First-principles data

Task: estimate the r²SCAN result for BiScGeO5 [C2/c] (remark: has imaginary modes).
Answer: optical permittivity ε_opt 4.67, real part of the refractive index 2.16, n_max − n_min 0.048, below-bandgap Fresnel reflectance 0.135, electronic polarizability volume 13.9 Å³ per formula unit and max. polar LO freq. 809 1/cm

Task: estimate the HSE06 result for Pb3ZrTi2O9 [Cm].
Answer: optical permittivity ε_opt 5.55, real part of the refractive index 2.36, n_max − n_min 0.053, below-bandgap Fresnel reflectance 0.163 and electronic polarizability volume 29.1 Å³ per formula unit

Task: estimate the HSE06 result for InAlF6 [R-3].
Answer: optical permittivity ε_opt 2.05, real part of the refractive index 1.43, n_max − n_min 0.006, below-bandgap Fresnel reflectance 0.031 and electronic polarizability volume 6.18 Å³ per formula unit

Task: estimate the HSE06 result for Zn4V2O9 [P-3c1].
Answer: optical permittivity ε_opt 5.29, real part of the refractive index 2.30, n_max − n_min 0.114, below-bandgap Fresnel reflectance 0.155 and electronic polarizability volume 21.2 Å³ per formula unit

Q: What does HSE06 give for LaYCrN4 [P2_1/m]?
A: The optical permittivity ε_opt is 6.45, the real part of the refractive index is 2.54, the n_max − n_min is 0.042, the below-bandgap Fresnel reflectance is 0.189 and the electronic polarizability volume is 15.6 Å³ per formula unit.

Q: What does HSE06 give for Ba8Al10O5(BO3)12 [P-1]?
A: The optical permittivity ε_opt is 2.69, the real part of the refractive index is 1.64, the n_max − n_min is 0.056, the below-bandgap Fresnel reflectance is 0.059 and the electronic polarizability volume is 80.0 Å³ per formula unit.

Q: What does HSE06 give for TlSrVO4 [P2_12_12_1]?
A: The optical permittivity ε_opt is 4.01, the real part of the refractive index is 2.00, the n_max − n_min is 0.068, the below-bandgap Fresnel reflectance is 0.112 and the electronic polarizability volume is 13.3 Å³ per formula unit.

Q: What does r²SCAN+U and HSE06 give for Ca2CrZrO6 [P2_1/c]?
A: The optical permittivity ε_opt is 4.95, the lattice contribution to the static dielectric constant is 32.2, the real part of the refractive index is 2.22, the n_max − n_min is 0.071, the below-bandgap Fresnel reflectance is 0.144 and the electronic polarizability volume is 15.9 Å³ per formula unit.

Q: What does r²SCAN give for Ba2WN3 [P-1]?
A: The optical permittivity ε_opt is 6.51, the lattice contribution to the static dielectric constant is 11.3, the real part of the refractive index is 2.55, the n_max − n_min is 0.254, the below-bandgap Fresnel reflectance is 0.191 and the electronic polarizability volume is 18.3 Å³ per formula unit.

As measured, Fe3O4 (magnetite, Fd-3m) has a refractive index of 2.42 (visible).
Q: What does PBEsol+U give for iron(II,III) oxide [Imma] (remark: has imaginary modes)?
A: The optical permittivity ε_opt is 8.19, the real part of the refractive index is 2.86, the n_max − n_min is 0.183, the below-bandgap Fresnel reflectance is 0.232, the electronic polarizability volume is 12.5 Å³ per formula unit and the max. polar LO freq. is 653 1/cm.

Task: estimate the HSE06 result for YVO3 [Imma].
Answer: optical permittivity ε_opt 4.77, real part of the refractive index 2.18, n_max − n_min 0.143, below-bandgap Fresnel reflectance 0.138 and electronic polarizability volume 7.55 Å³ per formula unit

Q: What does r²SCAN give for Mg2SeS [I-42d]?
A: The optical permittivity ε_opt is 4.02, the lattice contribution to the static dielectric constant is 2.49, the real part of the refractive index is 2.00, the n_max − n_min is 0.001, the below-bandgap Fresnel reflectance is 0.112 and the electronic polarizability volume is 11.7 Å³ per formula unit.

Task: estimate the r²SCAN and r²SCAN+rVV10 result for Cs4In2S5 [P-1].
Answer: optical permittivity ε_opt 3.81, lattice contribution to the static dielectric constant 5.40, real part of the refractive index 1.95, n_max − n_min 0.124, below-bandgap Fresnel reflectance 0.104 and electronic polarizability volume 43.5 Å³ per formula unit

Experimentally, BeO (P63mc) has an electronic permittivity of 2.95 (square of refractive index) and a size of the birefringence of 0.014 (single crystal). Experimentally, BeO (hexagonal, P63mc) has a refractive index of 1.719 (293 K).
Task: estimate the r²SCAN result for BeO [F-43m].
Answer: optical permittivity ε_opt 2.96, lattice contribution to the static dielectric constant 3.90, real part of the refractive index 1.72, n_max − n_min 0.000, below-bandgap Fresnel reflectance 0.070 and electronic polarizability volume 1.29 Å³ per formula unit

In the lab, Fe4O3(AsO4)2 (P-1) shows a refractive index of 2.2 (angelellite, at 589 nm).
Task: estimate the r²SCAN+U and HSE06 result for angelellite (Fe4O3(AsO4)2).
Answer: optical permittivity ε_opt 4.46, lattice contribution to the static dielectric constant 9.51, real part of the refractive index 2.11, n_max − n_min 0.162, below-bandgap Fresnel reflectance 0.128 and electronic polarizability volume 24.4 Å³ per formula unit

Task: estimate the r²SCAN+U and HSE06 result for barium nickel pyrophosphate [P-1].
Answer: optical permittivity ε_opt 2.83, lattice contribution to the static dielectric constant 4.97, real part of the refractive index 1.68, n_max − n_min 0.056, below-bandgap Fresnel reflectance 0.065 and electronic polarizability volume 12.9 Å³ per formula unit

Task: estimate the HSE06 result for Rb2PdI2Br4 [I4/mmm].
Answer: optical permittivity ε_opt 7.47, real part of the refractive index 2.73, n_max − n_min 1.614, below-bandgap Fresnel reflectance 0.216 and electronic polarizability volume 49.0 Å³ per formula unit

Q: What does r²SCAN give for Cs2NaAl3F12 [R-3m]?
A: The optical permittivity ε_opt is 2.02, the lattice contribution to the static dielectric constant is 5.03, the real part of the refractive index is 1.42, the n_max − n_min is 0.005, the below-bandgap Fresnel reflectance is 0.030 and the electronic polarizability volume is 15.8 Å³ per formula unit.

Task: estimate the r²SCAN and r²SCAN+rVV10 result for SrAsSe2F [P4/nmm] (remark: has imaginary modes).
Answer: optical permittivity ε_opt 48.9, real part of the refractive index 6.99, n_max − n_min 5.990, below-bandgap Fresnel reflectance 0.562, electronic polarizability volume 24.6 Å³ per formula unit and max. polar LO freq. 400 1/cm

Task: estimate the r²SCAN result for BeCdGe2P4 [I-4].
Answer: optical permittivity ε_opt 10.4, lattice contribution to the static dielectric constant 1.75, real part of the refractive index 3.22, n_max − n_min 0.063, below-bandgap Fresnel reflectance 0.277 and electronic polarizability volume 28.8 Å³ per formula unit

Task: estimate the r²SCAN+U and HSE06 result for NiFeV4O12 [C2].
Answer: optical permittivity ε_opt 4.20, lattice contribution to the static dielectric constant 4.62, real part of the refractive index 2.05, n_max − n_min 0.056, below-bandgap Fresnel reflectance 0.118 and electronic polarizability volume 29.6 Å³ per formula unit

Q: What does r²SCAN and r²SCAN+rVV10 give for Ba2Zn2Sb2O [P6_3/mmc]?
A: The optical permittivity ε_opt is 10.6, the lattice contribution to the static dielectric constant is 7.42, the real part of the refractive index is 3.25, the n_max − n_min is 0.762, the below-bandgap Fresnel reflectance is 0.280 and the electronic polarizability volume is 33.1 Å³ per formula unit.

Task: estimate the HSE06 result for InAlN2 [I-42d].
Answer: optical permittivity ε_opt 5.32, real part of the refractive index 2.31, n_max − n_min 0.032, below-bandgap Fresnel reflectance 0.156 and electronic polarizability volume 7.17 Å³ per formula unit

Task: estimate the r²SCAN and r²SCAN+rVV10 result for LaPSe4 [P21/m] (remark: has imaginary modes).
Answer: optical permittivity ε_opt 6.00, real part of the refractive index 2.45, n_max − n_min 0.340, below-bandgap Fresnel reflectance 0.176, electronic polarizability volume 25.7 Å³ per formula unit and max. polar LO freq. 483 1/cm